Computed values

According to r2SCAN, Na2Cu2MnTe4 (space group C2/m) has a magnetic moment on the copper atom of -0.05 Bohr magnetons and a magnetic moment on the manganese atom of 4.15 Bohr magnetons.
At the r2SCAN level, CaIrZn3 (space group Cmcm) shows a R at λ = 450 nm of 50 %, a R at λ = 550 nm of 50 %, a R at λ = 633 nm of 54 % and a R at λ = 650 nm of 55 %.
According to r2SCAN+rVV10 shifted to the HSE06 gap, Cs3Na2NpS6 (space group C2/m) has a RI (long-wavelength limit) of 2.28, an optical dielectric constant of 5.22, a refractive index at a wavelength of 589 nm of 2.78, a birefringence Δn at long wavelengths of 0.020, a birefringence Δn at 589 nm of 0.098 and an E_onset (direct absorption, α = 1/μm) of 1.93 eV.
At the r2SCAN+rVV10 level, C8H7NO4S (space group P-1) shows a hole effective mass at 6° from the b axis of 2.3 m_0, a hole effective mass at 4 degrees from the direction perpendicular to the bc plane of 7.9 m_0 and an effective hole mass along a direction tilted 6° from the normal to the a–b plane of 26 m_0.
According to r2SCAN, CaIrIn4 (space group Pmma) has a product of resistivity and electron mean free path along the least favourable axis of 40.8 ×10⁻¹⁶ Ω m².
According to r2SCAN+U, Cr2AsO6 (space group P42/mnm) has a magnetic moment on the chromium atom of 2.15 Bohr magnetons.
According to r2SCAN, SrAg2F4 (space group C2/m) has a shortest Ag–F distance of 2.23 Å and a shortest Sr–F distance of 2.42 Å.
According to r2SCAN+rVV10, Pu2PCl2 (space group R-3m) has an atomic volume of 26.4 Å3/atom.
According to r2SCAN shifted to the HSE06 gap with spin–orbit coupling, CsPbBiCl6 (space group P312) has an E_onset (direct absorption, α = 1/μm) of 3.67 eV, a calculated offset of the absorption onset above the band gap of 0.12 eV, an E_onset (direct absorption, α = 10/μm) of 3.85 eV, a direct optical absorption coefficient α at λ = 589 nm of 0.00 per μm and an ideal solar cell efficiency for a 0.5 μm thick absorber with direct absorption only of 0.7 %.
According to r2SCAN, Cu4Ag3Au2 (space group C2/m) has a CIELAB lightness L* of 87, an a* of 3, a CIELAB b* (+ yellow, − blue) of 12 and a C* (CIELAB color) of 13.
According to r2SCAN+rVV10, Li2Cu2HfTe4 (space group C2/m) has a wavelength at the reflectance minimum of 420 nm and a R_min at the reflectivity dip of 28 %.
At the r2SCAN level, the 193Ir Mössbauer spectrum of Ir2InSi2 (space group I4/mmm) shows an Ir isomer shift relative to Ir metal of 0.73 mm/s.
At the r2SCAN level, Sr3Au8Bi (space group R3m) shows a CIELAB lightness L* of 81, an a* of 3, a CIELAB b* (+ yellow, − blue) of 7 and a C* (CIELAB color) of 7.
According to r2SCAN, CsRbAlF6 (space group P3m1) has a mean Bader basin volume V_Bader of Cs of 31.5 Å³, a mean Bader basin volume V_Bader of Rb of 25.6 Å³, a mean Bader basin volume V_Bader of Al of 3.0 Å³ and a mean Bader basin volume V_Bader of F of 15.3 Å³.
At the r2SCAN level, Pt2HfGa (space group P63/mmc) shows a 4p orbital population per Ga atom (occupied states) of 2.4 and a normalized first moment of the occupied Ga 4p projected density of states about E_F of -3.76 eV.
At the r2SCAN+rVV10 level, Sb3SBr7 (space group Cm) shows a shortest Sb–S distance of 2.54 Å and a shortest Sb–Br distance of 2.59 Å.
According to r2SCAN shifted to the HSE06 gap, zinc-blende ZnSe (space group F-43m) has a RI (long-wavelength limit) of 2.46, an optical dielectric constant of 6.06, a refractive index at a wavelength of 589 nm of 2.63, an E_onset (direct absorption, α = 1/μm) of 2.44 eV, a calculated offset of the absorption onset above the band gap of 0.03 eV and an E_onset (direct absorption, α = 10/μm) of 3.69 eV. In the lab, ZnSe (F-43m) shows a refractive index of 2.61 (at 600 nm) and an electronic permittivity of 6.1 (300 K).
According to r2SCAN, Hf4Mn3Co (space group P2/m) has a main component V_zz of the EFG tensor at Co of 1.65 ×10²¹ V/m², a Co quadrupolar asymmetry parameter η_Q of 0.39, a magnitude of e²qQ/h at the Co site of 16.7 MHz and a Co NQR frequency ν_NQR (highest line) of 3.53 MHz.
At the r2SCAN+U level, Ba2YCrO6 (space group Fm-3m) shows a magnetic moment on the chromium atom of 0.99 Bohr magnetons and a magnetic moment on the oxygen atom of -0.03 Bohr magnetons.
At the r2SCAN level, LaNiC (space group P-1) shows an average Bader charge of La of 1.48 e, an average Bader charge of Ni of -0.60 e and an average Bader charge of C of -0.88 e.
According to r2SCAN+rVV10, Ba3SnTeS4 (space group Cmcm) has a m_e* along a of 0.35 m_0, a m_e*[001] of 0.65 m_0 and an electron effective mass along b of 0.90 m_0.
At the r2SCAN level, Ni3PtGe2 (space group P4mm) shows an atomic volume of 12.9 Å3/atom.
At the r2SCAN level, Hf4ZnC2 (space group Cmcm) shows an average Bader charge of Hf of 1.55 e, an average Bader charge of Zn of -1.69 e and an average Bader charge of C of -2.25 e.
At the r2SCAN level, Ca2AgGa2 (space group C2/m) shows an average Bader charge of Ca of 1.36 e, an average Bader charge of Ag of -0.88 e and an average Bader charge of Ga of -0.92 e.
According to r2SCAN, LaFe2Al (space group R3m) has a magnetization of 0.58 T and a spin polarization P at the Fermi energy of 23 %.
According to r2SCAN, Sr2Pd3CuGe4 (space group P-4m2) has a mean Bader basin volume V_Bader of Sr of 18.1 Å³, a mean Bader basin volume V_Bader of Pd of 21.6 Å³, a mean Bader basin volume V_Bader of Cu of 16.0 Å³ and a mean Bader basin volume V_Bader of Ge of 19.5 Å³.
According to r2SCAN+U, MnNb3O6 (space group C2/m) has an elastic stiffness C11 of 313 GPa, an elastic stiffness C12 of 134 GPa, an elastic stiffness C13 of 119 GPa, an elastic stiffness C22 of 378 GPa, an elastic stiffness C23 of 127 GPa and an elastic stiffness C33 of 304 GPa.
According to r2SCAN with spin–orbit coupling, CeThO4 (space group P4/mmm) has an energy separation of the spin-split valence bands of 0.00 meV, a valence-band spin-splitting constant of 0.00 eV Å, a conduction-electron spin splitting of 0.00 meV and a spin-splitting strength α in the conduction band of 0.00 eV Å.
At the r2SCAN level, Sr4InGa2 (space group R-3m) shows a volume-specific absorption cross-section σ_abs/V of a small sphere in H₂O (400–700 nm) of 31 μm²/μm³ and a volume-specific absorption cross-section σ_abs/V of a small sphere in H₂O (700–1350 nm) of 5.4 μm²/μm³.
According to r2SCAN, Zr8C3N3S2 (space group P-3m1) has an interband ε_2 at 3 eV of 10 and an interband ε_2 at 5 eV of 7.6.
According to r2SCAN, Ba3Rh4Ga4 (space group I-43m) (remark: metallic, and in good metals electrons carry most of the heat) has a K/G of 2.86, a P-wave velocity V_P of 3.99 km s⁻¹, a transverse sound velocity of 1.95 km s⁻¹, an average elastic wave velocity v_m of 2.19 km s⁻¹, a θ_D of 231 K and a minimum phonon thermal conductivity of 0.55 W m⁻¹ K⁻¹.
At the r2SCAN level, BaBe2N2 (space group I4/mcm) shows an average Bader charge of Ba of 1.40 e, an average Bader charge of Be of 1.69 e and an average Bader charge of N of -2.39 e.